Calculated properties

LC-ωPBE-D3(BJ)/SMD//B3LYP-D4 gives the cleavage of the Si–O bond by aqueous HF2⁻ in the SiF3-OSiH3 cluster model of SiO2 (4 additional explicit water molecules, 1 M etchant, associative mechanism, second alternative to the lowest pathway found) (remark: this method missed its lab check; rough, as a constrained structure stands in for a saddle) an effective activation Gibbs energy at 25 °C (maximum rise above the lowest preceding minimum, reactants included) of 33.5 kJ/mol.
PBE0-D3(BJ)/SMD//B3LYP-D4 predicts that the aqueous-phase hydrolysis of the In-P linkage by H3O⁺ in the In(OH)2(H2O)-PH2 cluster representing InP (hydrolytic pathway, 1 M etchant, 3 added explicit waters) (remark: this method missed its lab check; the metal has fewer neighbors than in many solids, so may react far more easily than its film; the metal may hold too few waters; ωB97M-V's barriers on metals are below measured ones) has an effective activation Gibbs energy at 25 °C (maximum rise above the lowest preceding minimum, reactants included) of 76.5 kJ/mol and a decadic logarithm of the Eyring–Polanyi rate per bond in s⁻¹ at 25 °C with etchant at 1 mol dm⁻³ of -0.6.
LC-ωPBE-D3(BJ)/SMD//B3LYP-D4 gives the oxidation of the Si–Si bond in the silicon cluster model SiH(SiH3)2-SiH3 by HO2⁻ in aqueous solution (with 4 extra water molecules treated explicitly, 1 mol L⁻¹ etchant, oxidation via a multistep mechanism) (remark: this method missed its lab check) an effective activation Gibbs energy at 25 °C (maximum rise above the lowest preceding minimum, reactants included) of 80.7 kJ/mol and a decadic logarithm of the Eyring–Polanyi rate per bond in s⁻¹ at 25 °C with etchant at 1 mol dm⁻³ of -1.3.
LC-ωPBE-D3(BJ)/SMD//B3LYP-D4 gives the aqueous cleavage of the Sc-O bond of ScF2(H2O)-OSc(OH)2(H2O) (a cluster model of Sc2O3) by H3PO4 (3 further explicit waters, etchant at 1 mol/L, a path on which the metal first binds the new group) (remark: this method missed its lab check; the metal has fewer neighbors than in many solids, so may react far more easily than its film; the metal may hold too few waters; ωB97M-V's barriers on metals are below measured ones; forms with a further bridge, which can be much lower, were left out) an effective activation Gibbs energy at 25 °C (maximum rise above the lowest preceding minimum, reactants included) of 42.8 kJ/mol and a decadic logarithm of the Eyring–Polanyi rate per bond in s⁻¹ at 25 °C with etchant at 1 mol dm⁻³ of 5.3.
ωB97M-V/C-PCM//B3LYP-D4 gives the B-O bond-breaking reaction in wet etching of borosilicate glass (modeled as a B(OH)2-OSi(OH)3 cluster) by aqueous H3PO4 (no additional explicit waters, 1 M etchant, associative alternative to the lowest path found) (remark: this method missed its lab check) an effective activation Gibbs energy at 25 °C (maximum rise above the lowest preceding minimum, reactants included) of 50.8 kJ/mol.
LC-ωPBE-D3(BJ)/SMD//B3LYP-D4 predicts that the Si(NHSiH3)3-NH2 + H2O reaction in aqueous solution (H2PO4⁻-assisted Si–N cleavage, silicon nitride cluster model) (microsolvated by 3 extra waters, 1 mol/L etchant, associative route) (remark: this method missed its lab check; another of the molecules may react from a side branch more easily; ωB97M-V's Si-N barriers are far below those from measured etch rates) has an effective activation Gibbs energy at 25 °C (maximum rise above the lowest preceding minimum, reactants included) of 39.5 kJ/mol and a decadic logarithm of the Eyring–Polanyi rate per bond in s⁻¹ at 25 °C with etchant at 1 mol dm⁻³ of 5.9.
ωB97M-V/C-PCM//B3LYP-D4 predicts that the Si–N scission reaction between F⁻ and a water-solvated silicon nitride cluster (SiF3-N(SiH3)2) (microsolvated by 4 extra waters, 1 mol/L etchant, associative route) (remark: this method missed its lab check; ωB97M-V's Si-N barriers are far below those from measured etch rates) has an effective activation Gibbs energy at 25 °C (maximum rise above the lowest preceding minimum, reactants included) of 58.6 kJ/mol and a decadic logarithm of the Eyring–Polanyi rate per bond in s⁻¹ at 25 °C with etchant at 1 mol dm⁻³ of 2.5.
r²SCAN-D4/SMD//B3LYP-D4 gives Zr–N bond cleavage in ZrF3-NH2 (a cluster model of the oxidized zirconium nitride surface) by F⁻ in aqueous solution (with 3 extra explicit water molecules and 1 M etchant, route where the new group first attaches to the metal) (remark: this method missed its lab check; the metal has fewer neighbors than in many solids, so may react far more easily than its film; the metal may hold too few waters; ωB97M-V's barriers on metals are below measured ones) an effective activation Gibbs energy at 25 °C (maximum rise above the lowest preceding minimum, reactants included) of 44.3 kJ/mol and a decadic logarithm of the Eyring–Polanyi rate per bond in s⁻¹ at 25 °C with etchant at 1 mol dm⁻³ of 5.0.